{"compound": "YInCs₂Br₆", "space_group": "Fm-3m, #225", "system": "constrained to the Cs₂NaYBr₆ lattice", "method": "PBEsol", "nearest-neighbor distance averaged over all atoms [Å]": 2.974, "average In-site bond length (6 nearest neighbors) [Å]": 2.916}
{"compound": "Zn₃Hg₂S₄Se", "space_group": "R3m, #160", "system": "constrained to the Cd₂Zn₃S₄Se lattice", "method": "PBEsol", "nearest-neighbor distance averaged over all atoms [Å]": 2.387, "average Hg-site bond length (4 nearest neighbors) [Å]": 2.506}
{"compound": "TaWTe4", "space_group": "P-6m2", "system": "+0.75% shear strain between [1-100] and [0001]", "method": "rev-vdW-DF2", "nearest-neighbor distance averaged over all atoms [Å]": 2.769, "shortest Ta–neighbor distance in the first coordination shell [Å]": 2.790, "maximum distance from Ta to its first-shell neighbors [Å]": 2.793}
{"compound": "GeSi₃O₈", "space_group": "C2/m, #12", "system": "+2% biaxial (010) strain at constant perpendicular cell length", "method": "r2SCAN", "nearest-neighbor distance averaged over all atoms [Å]": 1.781, "shortest Ge–neighbor distance in the first coordination shell [Å]": 1.862, "maximum distance from Ge to its first-shell neighbors [Å]": 1.942}
{"compound": "BiSbTe", "space_group": "P3m1", "system": "+4.5% uniaxial strain along [1-100], other dimensions held", "method": "PBEsol", "nearest-neighbor distance averaged over all atoms [Å]": 3.049, "shortest Sb–neighbor distance in the first coordination shell [Å]": 3.006, "maximum distance from Sb to its first-shell neighbors [Å]": 3.228}
{"compound": "MnCrB₄", "space_group": "Pmmm, #47", "system": "constrained to the NbMnB₄ lattice", "method": "PBEsol", "nearest-neighbor distance averaged over all atoms [Å]": 1.938, "average Cr-site bond length (12 nearest neighbors) [Å]": 2.358}
{"compound": "MoSnS₄", "space_group": "P2₁/m, #11", "system": "-1.5% biaxial (001) strain at constant perpendicular cell length", "method": "PBE+D3(BJ)", "nearest-neighbor distance averaged over all atoms [Å]": 2.469, "shortest Mo–neighbor distance in the first coordination shell [Å]": 2.397, "maximum distance from Mo to its first-shell neighbors [Å]": 2.886}
{"compound": "Ti₂CN", "space_group": "R-3m, #166", "system": "constrained to the Zr₂CN lattice", "method": "PBE", "nearest-neighbor distance averaged over all atoms [Å]": 2.318, "average Ti-site bond length (6 nearest neighbors) [Å]": 2.328}
{"compound": "RbLiTaNbO6", "space_group": "R3", "system": "on the lattice of KLiTaNbO6", "method": "PBEsol", "nearest-neighbor distance averaged over all atoms [Å]": 2.008, "average Rb-site bond length (12 nearest neighbors) [Å]": 2.800}
{"compound": "HfReS3Se", "space_group": "P3m1", "system": "+4.5% shear strain between [1-100] and [0001]", "method": "PBE+D3(BJ)", "nearest-neighbor distance averaged over all atoms [Å]": 2.482, "shortest Hf–neighbor distance in the first coordination shell [Å]": 2.501, "maximum distance from Hf to its first-shell neighbors [Å]": 2.650}
{"compound": "Mg3Zn4S2Se5", "space_group": "R3m", "system": "+2.25% shear strain between [1-100] and [0001]", "method": "PBE", "nearest-neighbor distance averaged over all atoms [Å]": 2.467, "shortest Se–neighbor distance in the first coordination shell [Å]": 2.478, "maximum distance from Se to its first-shell neighbors [Å]": 2.597}
{"compound": "CdPb₃SeTe₃", "space_group": "Amm2, #38", "system": "+3.6% shear, axes [010] and [100]", "method": "PBEsol", "nearest-neighbor distance averaged over all atoms [Å]": 2.915, "shortest Te–neighbor distance in the first coordination shell [Å]": 2.881, "maximum distance from Te to its first-shell neighbors [Å]": 3.393}
{"compound": "ScGe2SbS5", "system": "sheet, +2% biaxial strain in its plane", "method": "PBE", "nearest-neighbor distance averaged over all atoms [Å]": 2.666, "thickness excluding van der Waals radii [Å]": 12.25, "shortest Sc–neighbor distance in the first coordination shell [Å]": 2.513, "maximum distance from Sc to its first-shell neighbors [Å]": 2.812}
{"compound": "vacancy-ordered double perovskite rubidium hexachlorohafnate", "space_group": "Fm-3m, #225", "system": "constrained to the Rb₂TiCl₆ lattice", "method": "PBEsol", "nearest-neighbor distance averaged over all atoms [Å]": 2.670, "average Hf-site bond length (6 nearest neighbors) [Å]": 2.435}
{"compound": "Al₄NPSb₂", "space_group": "R3m, #160", "system": "constrained to the Ga₄NPSb₂ lattice", "method": "PBEsol", "nearest-neighbor distance averaged over all atoms [Å]": 2.310, "average distance from the Al site to its first coordination shell [Å]": 2.403}
{"compound": "Hg₅SeTe₄", "space_group": "R3m, #160", "system": "constrained to the Cd₅SeTe₄ lattice", "method": "PBEsol", "nearest-neighbor distance averaged over all atoms [Å]": 2.761, "average Hg-site bond length (4 nearest neighbors) [Å]": 2.782}
{"compound": "PdPtSe₂S₂", "space_group": "P2₁/c, #14", "system": "+1.6% biaxial (001) strain at constant perpendicular cell length", "method": "PBEsol", "nearest-neighbor distance averaged over all atoms [Å]": 2.294, "shortest Pd–neighbor distance in the first coordination shell [Å]": 2.350, "maximum distance from Pd to its first-shell neighbors [Å]": 2.425}
{"compound": "PtNi₃Si₄", "space_group": "Pm, #6", "system": "+6.75% shear, axes [100] and [010]", "method": "PBE", "nearest-neighbor distance averaged over all atoms [Å]": 2.305, "shortest Si–neighbor distance in the first coordination shell [Å]": 2.260, "maximum distance from Si to its first-shell neighbors [Å]": 2.840}
{"compound": "Sn₂CuAg₂Ni₃", "space_group": "Pmm2, #25", "system": "+3% biaxial (001) strain at constant perpendicular cell length", "method": "r2SCAN", "nearest-neighbor distance averaged over all atoms [Å]": 2.648, "shortest Ag–neighbor distance in the first coordination shell [Å]": 2.765, "maximum distance from Ag to its first-shell neighbors [Å]": 3.155}
{"compound": "cuprite (red copper oxide)", "system": "+4.5% shear, axes [001] and [110]", "method": "PBE", "nearest-neighbor distance averaged over all atoms [Å]": 1.865, "shortest Cu–neighbor distance in the first coordination shell [Å]": 1.863, "maximum distance from Cu to its first-shell neighbors [Å]": 1.870}
{"compound": "ZrAl2Sn", "space_group": "Pmm2", "system": "+1% uniaxial strain along [100]", "method": "PBE", "remark": "doubtful: the differences between the cells may be largely numerical noise or rounding", "nearest-neighbor distance averaged over all atoms [Å]": 2.970, "shortest Al–neighbor distance in the first coordination shell [Å]": 2.953}
{"compound": "T2-V₅B₂Si", "system": "uniaxially strained by +2% along [110], zero transverse strain", "method": "r2SCAN", "nearest-neighbor distance averaged over all atoms [Å]": 2.187, "shortest V–neighbor distance in the first coordination shell [Å]": 2.233, "maximum distance from V to its first-shell neighbors [Å]": 2.674}
{"compound": "AlGa₂Sb₃", "space_group": "I-4m2, #119", "method": "PBEsol", "nearest-neighbor distance averaged over all atoms [Å]": 2.653, "cell length a [Å]": 4.340, "c [Å]": 18.37, "average Sb-site bond length (4 nearest neighbors) [Å]": 2.655}
{"compound": "NaLiV2O6", "space_group": "C2/c", "system": "+2% biaxial strain in the (001) plane, other dimensions held", "method": "PBEsol", "nearest-neighbor distance averaged over all atoms [Å]": 1.784, "shortest V–neighbor distance in the first coordination shell [Å]": 1.652, "maximum distance from V to its first-shell neighbors [Å]": 1.790}
{"compound": "VTiSr₂O₆", "space_group": "P4/mmm, #123", "system": "+0.75% shear, axes [100] and [001]", "method": "r2SCAN", "nearest-neighbor distance averaged over all atoms [Å]": 2.093, "shortest Sr–neighbor distance in the first coordination shell [Å]": 2.730, "maximum distance from Sr to its first-shell neighbors [Å]": 2.763}
{"compound": "copper indium selenide", "space_group": "I-42d, #122", "system": "constrained to the CuInS₂ lattice", "method": "r2SCAN", "nearest-neighbor distance averaged over all atoms [Å]": 2.347, "average Se-site bond length (4 nearest neighbors) [Å]": 2.402}
{"compound": "Pb₄MgS₃Se₂", "space_group": "Cm, #8", "system": "+4.5% shear, axes [001] and [010]", "method": "r2SCAN", "nearest-neighbor distance averaged over all atoms [Å]": 2.766, "shortest S–neighbor distance in the first coordination shell [Å]": 2.629, "maximum distance from S to its first-shell neighbors [Å]": 3.267}
{"compound": "InGaAsSb", "space_group": "Pmm2, #25", "system": "+4.5% shear, axes [100] and [010]", "method": "PBE", "nearest-neighbor distance averaged over all atoms [Å]": 2.625, "shortest Ga–neighbor distance in the first coordination shell [Å]": 2.571, "maximum distance from Ga to its first-shell neighbors [Å]": 2.677}
{"compound": "CsCNS", "space_group": "Pnma, #62", "system": "+2.4% shear, axes [010] and [001]", "method": "PBEsol", "nearest-neighbor distance averaged over all atoms [Å]": 1.785, "shortest C–neighbor distance in the first coordination shell [Å]": 1.192, "maximum distance from C to its first-shell neighbors [Å]": 1.192}
{"compound": "Sb₂Se₂Te", "system": "freestanding sheet, biaxially strained in plane by +1.5%", "method": "PBE", "nearest-neighbor distance averaged over all atoms [Å]": 2.940, "thickness excluding van der Waals radii [Å]": 6.889, "shortest Te–neighbor distance in the first coordination shell [Å]": 2.997, "maximum distance from Te to its first-shell neighbors [Å]": 2.997}
{"compound": "CrVCl₆", "system": "freestanding sheet, biaxially strained in plane by +1.5%", "method": "PBEsol", "nearest-neighbor distance averaged over all atoms [Å]": 2.337, "thickness excluding van der Waals radii [Å]": 2.645, "shortest Cr–neighbor distance in the first coordination shell [Å]": 2.334, "maximum distance from Cr to its first-shell neighbors [Å]": 2.334}
{"compound": "Nb₄AsP₃", "space_group": "Pmm2, #25", "system": "uniaxially strained by +1.5% along [010], zero transverse strain", "method": "PBEsol", "nearest-neighbor distance averaged over all atoms [Å]": 2.538, "shortest P–neighbor distance in the first coordination shell [Å]": 2.518, "maximum distance from P to its first-shell neighbors [Å]": 2.553}